GaB3N3P (Amm2) was studied in r2SCAN, where its formation energy equals -0.46 eV atom⁻¹.

BaSr3Ti4O12 (Amm2) was studied in MACE-MPA-0 (machine-learned potential), where its formation energy equals -3.28 eV atom⁻¹.

Ca3Au2Hg2Sb4 (P-3m1) was studied in LDA (remark: doubtful: it includes the strain energy of another functional's geometry), where its formation energy equals -0.60 eV atom⁻¹.

Mg4Pd2GaAl (P-6m2) was studied in mBEEF (remark: doubtful: it includes the strain energy of another functional's geometry), where its formation energy equals -0.59 eV atom⁻¹.

Within PBEsol, Sc2MnPt9 (I4/mmm) (I4/mmm order with 56% unlike pairs) is found to have a formation energy of -0.80 eV atom⁻¹.

Within TPSS, epsilon-TaN (P-62m) is found to have a formation energy of -1.19 eV atom⁻¹. Measurements on TaN (phase not stated) find a formation enthalpy of -242.62 kJ/mol (298 K).

Within rVV10, C7H7BrO4 (P-1) is found to have a formation energy of -0.57 eV atom⁻¹.

YNiCu (Pmma) was studied in LDA (remark: doubtful: it includes the strain energy of another functional's geometry), where its formation energy equals -0.30 eV atom⁻¹.

HgGeSe (C2/m) was studied in TM (remark: doubtful: it includes the strain energy of another functional's geometry), where its formation energy equals -0.02 eV atom⁻¹.

Pd4Se (P-42_1c) was studied in rMS-RPBEl (remark: doubtful: it includes the strain energy of another functional's geometry), where its formation energy equals -0.13 eV atom⁻¹.

BaAs2Cl8 (C2/m) was studied in rev-vdW-DF2, where its formation energy equals -1.24 eV atom⁻¹.

Within HSE06, Ca3In2Ge4 (C2/m) (remark: doubtful: it includes the strain energy of another functional's geometry) is found to have a formation energy of -0.42 eV atom⁻¹.